We ran r2SCAN with HSE06 band edges on molybdenum at the aluminum position (Mo_Al) in Ga3AlP4 [P-43m] (an ordered alloy) and found that its zero phonon line (electron capture at charge +1) is 1.19 eV, its relaxation energy (electron capture at charge +1) is 0.11 eV and its emission width at 300 K (electron capture at charge +1) is 0.18 eV.
When strontium at the indium position (Sr_In) in InAlP2 [P-4m2] is calculated with DD-RSH-CAM (remark: this method missed its lab check on levels), the zero phonon line (electron capture at charge 0) is 1.88 eV, the relaxation energy (electron capture at charge 0) is 0.28 eV, the mean phonon energy (electron capture at charge 0) is 30 meV, the lower bound on the Huang Rhys factor (electron capture at charge 0) is 9.6, the classical barrier to nonradiative capture (electron capture at charge 0) is 2.24 eV and the emission peak if radiative (electron capture at charge 0) is 1.59 eV.
We ran hybrid DFT (HSE06) on barium at the aluminum position (Ba_Al) in luzonite Ga3AlAs4 [P-43m] (an ordered alloy) (remark: not checked against measurements) and found that its zero phonon line (electron capture at charge 0) is 1.00 eV, its relaxation energy (electron capture at charge 0) is 0.35 eV, its mean phonon energy (electron capture at charge 0) is 13 meV, its lower bound on the Huang Rhys factor (electron capture at charge 0) is 25.9, its classical barrier to nonradiative capture (electron capture at charge 0) is 0.31 eV and its emission peak if radiative (electron capture at charge 0) is 0.65 eV.
When interstitial K in zinc-blende ZnS [F-43m] is calculated with hybrid DFT (HSE06) (remark: a lower state may be missing; this method missed its lab check on levels), the zero phonon line (hole capture at charge 0) is 3.04 eV, the relaxation energy (hole capture at charge 0) is 0.83 eV, the mean phonon energy (hole capture at charge 0) is 24 meV, the classical barrier to nonradiative capture (hole capture at charge 0) is 1.48 eV, the emission peak if radiative (hole capture at charge 0) is 2.21 eV and the emission width at 300 K (hole capture at charge 0) is 0.50 eV.
When tungsten at the zinc position (W_Zn) in MgZn3Se4 [P-43m] (an ordered alloy) is calculated with r2SCAN with HSE06 band edges, the zero phonon line (hole capture at charge +1) is 1.38 eV, the relaxation energy (hole capture at charge +1) is 0.46 eV, the mean phonon energy (hole capture at charge +1) is 24 meV, the lower bound on the Huang Rhys factor (hole capture at charge +1) is 19.0, the classical barrier to nonradiative capture (hole capture at charge +1) is 0.46 eV and the emission width at 300 K (hole capture at charge +1) is 0.38 eV.
When zirconium at the magnesium position (Zr_Mg) in normal spinel MgAl2O4 is calculated with hybrid DFT (HSE06), the zero phonon line (hole capture at charge +1) is 5.26 eV, the relaxation energy (hole capture at charge +1) is 1.23 eV, the mean phonon energy (hole capture at charge +1) is 91 meV, the lower bound on the Huang Rhys factor (hole capture at charge +1) is 13.4, the classical barrier to nonradiative capture (hole capture at charge +1) is 3.31 eV and the emission peak if radiative (hole capture at charge +1) is 4.03 eV.
We ran DD-RSH-CAM on molybdenum at the aluminum position (Mo_Al) in Ga7AlAs8 [F-43m] (an ordered alloy) and found that its zero phonon line (hole capture at charge 0) is 0.95 eV, its relaxation energy (hole capture at charge 0) is 0.19 eV, its mean phonon energy (hole capture at charge 0) is 22 meV, its lower bound on the Huang Rhys factor (hole capture at charge 0) is 8.4, its classical barrier to nonradiative capture (hole capture at charge 0) is 0.78 eV and its emission peak if radiative (hole capture at charge 0) is 0.76 eV.
When cerium at the scandium position (Ce_Sc) in ScAl7N8 [Cm] (an ordered alloy) is calculated with hybrid DFT (HSE06) (remark: not checked against measurements), the zero phonon line (hole capture at charge 0) is 2.90 eV, the relaxation energy (hole capture at charge 0) is 0.80 eV, the mean phonon energy (hole capture at charge 0) is 84 meV, the lower bound on the Huang Rhys factor (hole capture at charge 0) is 9.6, the classical barrier to nonradiative capture (hole capture at charge 0) is 1.37 eV and the emission peak if radiative (hole capture at charge 0) is 2.10 eV.
We ran DD-RSH-CAM on lanthanum at the indium position (La_In) in InAl3P4 [P-43m] (an ordered alloy) and found that its zero phonon line (electron capture at charge +1) is 2.35 eV, its relaxation energy (electron capture at charge +1) is 0.30 eV, its mean phonon energy (electron capture at charge +1) is 30 meV, its lower bound on the Huang Rhys factor (electron capture at charge +1) is 10.2, its classical barrier to nonradiative capture (electron capture at charge +1) is 3.48 eV and its emission peak if radiative (electron capture at charge +1) is 2.05 eV.
When gold at an interstitial site (Au_i) in corundum-type Ga2O3 is calculated with DD-RSH-CAM (remark: a lower state may be missing; the guest may have taken a host atom's site; this method missed its lab check on levels), the zero phonon line (electron capture at charge +3) is 2.96 eV, the relaxation energy (electron capture at charge +3) is 1.41 eV, the mean phonon energy (electron capture at charge +3) is 69 meV, the lower bound on the Huang Rhys factor (electron capture at charge +3) is 20.4, the classical barrier to nonradiative capture (electron capture at charge +3) is 0.43 eV and the emission peak if radiative (electron capture at charge +3) is 1.55 eV.
We ran r2SCAN with HSE06 band edges on ruthenium at an interstitial site (Ru_i) in cubic La2O3 (remark: a lower state may be missing) and found that its zero phonon line (electron capture at charge +3) is 3.20 eV, its relaxation energy (electron capture at charge +3) is 0.99 eV, its mean phonon energy (electron capture at charge +3) is 48 meV, its lower bound on the Huang Rhys factor (electron capture at charge +3) is 20.6, its classical barrier to nonradiative capture (electron capture at charge +3) is 1.23 eV and its emission width at 300 K (electron capture at charge +3) is 0.60 eV.
When K on Zr's site in HfZrO4 [P21] (an ordered alloy) is calculated with hybrid DFT (HSE06) (remark: a charge may not be stable), the zero phonon line (electron capture at charge -2) is 4.22 eV, the relaxation energy (electron capture at charge -2) is 1.63 eV, the mean phonon energy (electron capture at charge -2) is 65 meV, the lower bound on the Huang Rhys factor (electron capture at charge -2) is 25.3, the classical barrier to nonradiative capture (electron capture at charge -2) is 1.03 eV and the emission peak if radiative (electron capture at charge -2) is 2.59 eV.
We ran DD-RSH-CAM on barium at the gallium position (Ba_Ga) in cubic GaP (remark: this method missed its lab check on levels) and found that its zero phonon line (electron capture at charge 0) is 1.17 eV, its relaxation energy (electron capture at charge 0) is 0.29 eV, its mean phonon energy (electron capture at charge 0) is 32 meV, its lower bound on the Huang Rhys factor (electron capture at charge 0) is 9.1, its classical barrier to nonradiative capture (electron capture at charge 0) is 0.65 eV and its emission peak if radiative (electron capture at charge 0) is 0.87 eV.
When Cu on Al's site in InAl3As4 [P-43m] (an ordered alloy) is calculated with hybrid DFT (HSE06) (remark: this method missed its lab check on levels), the zero phonon line (electron capture at charge -1) is 1.17 eV, the relaxation energy (electron capture at charge -1) is 0.16 eV, the mean phonon energy (electron capture at charge -1) is 26 meV, the lower bound on the Huang Rhys factor (electron capture at charge -1) is 6.3, the classical barrier to nonradiative capture (electron capture at charge -1) is 1.57 eV and the emission peak if radiative (electron capture at charge -1) is 1.01 eV.
When niobium at the gallium position (Nb_Ga) in CuAu-ordered GaAlAs2 [P-4m2] (an ordered alloy) is calculated with hybrid DFT (HSE06), the zero phonon line (electron capture at charge +1) is 1.34 eV, the relaxation energy (electron capture at charge +1) is 0.15 eV, the mean phonon energy (electron capture at charge +1) is 33 meV, the lower bound on the Huang Rhys factor (electron capture at charge +1) is 4.5, the classical barrier to nonradiative capture (electron capture at charge +1) is 2.43 eV and the emission peak if radiative (electron capture at charge +1) is 1.20 eV.
When gadolinium at the titanium position (Gd_Ti) in tetragonal BaTiO3 [P4mm] is calculated with r2SCAN with HSE06 band edges + a polaron self-interaction correction (remark: the perfect host is probably unstable at 0 K; a charge may not be stable; this method missed its lab check on levels), the zero phonon line (electron capture at charge 0) is 2.95 eV, the relaxation energy (electron capture at charge 0) is 0.91 eV, the mean phonon energy (electron capture at charge 0) is 57 meV, the lower bound on the Huang Rhys factor (electron capture at charge 0) is 16.1, the classical barrier to nonradiative capture (electron capture at charge 0) is 1.14 eV and the emission width at 300 K (electron capture at charge 0) is 0.60 eV.
We ran DD-RSH-CAM on interstitial Ni in MgZnO2 [Pmc21] (an ordered alloy) (remark: a lower state may be missing; this method missed its lab check on levels) and found that its zero phonon line (hole capture at charge +1) is 5.10 eV, its relaxation energy (hole capture at charge +1) is 1.75 eV, its mean phonon energy (hole capture at charge +1) is 53 meV, its lower bound on the Huang Rhys factor (hole capture at charge +1) is 33.0, its classical barrier to nonradiative capture (hole capture at charge +1) is 1.60 eV and its emission peak if radiative (hole capture at charge +1) is 3.35 eV.
When Er on Li's site in ferroelectric LiNbO3 [R3c] is calculated with hybrid DFT (HSE06), the zero phonon line (hole capture at charge +1) is 4.50 eV, the relaxation energy (hole capture at charge +1) is 0.49 eV, the mean phonon energy (hole capture at charge +1) is 58 meV, the lower bound on the Huang Rhys factor (hole capture at charge +1) is 8.4, the classical barrier to nonradiative capture (hole capture at charge +1) is 8.24 eV and the emission peak if radiative (hole capture at charge +1) is 4.01 eV.
We ran r2SCAN with HSE06 band edges on manganese at the aluminum position (Mn_Al) in GaAl3P4 [P-43m] (an ordered alloy) (remark: this method missed its lab check on levels) and found that its zero phonon line (electron capture at charge 0) is 1.49 eV, its relaxation energy (electron capture at charge 0) is 0.25 eV, its mean phonon energy (electron capture at charge 0) is 36 meV, its lower bound on the Huang Rhys factor (electron capture at charge 0) is 7.0, its classical barrier to nonradiative capture (electron capture at charge 0) is 1.55 eV and its emission width at 300 K (electron capture at charge 0) is 0.29 eV.
We ran r2SCAN with HSE06 band edges on palladium at the boron position (Pd_B) in zinc blende BP and found that its zero phonon line (electron capture at charge +1) is 1.11 eV, its relaxation energy (electron capture at charge +1) is 0.12 eV, its mean phonon energy (electron capture at charge +1) is 58 meV, its lower bound on the Huang Rhys factor (electron capture at charge +1) is 2.1, its classical barrier to nonradiative capture (electron capture at charge +1) is 1.99 eV and its emission width at 300 K (electron capture at charge +1) is 0.22 eV.
We ran r2SCAN+rVV10 with HSE06 band edges on germanium at the zinc position (Ge_Zn) in MgZnSe2 [P-4m2] (an ordered alloy) and found that its zero phonon line (electron capture at charge +1) is 1.52 eV, its relaxation energy (electron capture at charge +1) is 0.46 eV, its mean phonon energy (electron capture at charge +1) is 25 meV, its lower bound on the Huang Rhys factor (electron capture at charge +1) is 18.3, its classical barrier to nonradiative capture (electron capture at charge +1) is 0.60 eV and its emission width at 300 K (electron capture at charge +1) is 0.38 eV.